Within DFT-r2SCAN, CsAs3F10 (space group Pm) is found to have a ΔEf of -2.39 eV per atom.
Within DFT-r2SCAN, RbKO (space group R-3m) is found to have a magnetization M of 0.00 μB/atom.
CaF2-type nickel disilicide was studied in r2SCAN+rVV10, where its ΔEf equals -0.36 eV per atom. As measured, it has a formation enthalpy of -92.9 kJ/mol (298 K).
Rb2GeS3 (space group C2/m) was studied in r2SCAN+rVV10, where its density equals 3.14 g/cm³ and its cohesive energy (E_coh) equals 3.62 eV per atom.
Within r2SCAN+U, MgNiF4 (space group Cmmm) is found to have a ΔEf of -3.08 eV per atom.
Li2MgSiSe4 (space group Pc) was studied in r2SCAN+rVV10, where its density equals 3.38 g/cm³, its decomposition energy ΔEd (compound minus competing phases) equals -15 meV atom⁻¹ and its cohesive energy (E_coh) equals 3.71 eV per atom.
tricalcium divanadate (Ca3V2O8) (space group R-3m) was studied in r2SCAN+U, where its magnetization M equals 0.00 μB/atom.
Within r2SCAN+rVV10, Bi2PoS2 (space group P21/c) is found to have a magnetization M of 0.00 μB/atom.